First-principles data

[r2SCAN+rVV10//rev-vdW-DF2] CH2NH on tetragonal WSi2(112) with Si termination (remark: the same calculation in rev-vdW-DF2 missed its lab check on binding energies): harmonic free energy of adsorption at 10 Pa (200 °C) = -0.75 eV, harmonic free energy of adsorption at 10 Pa (300 °C) = -0.48 eV, harmonic free energy of adsorption at 10 Pa (400 °C) = -0.22 eV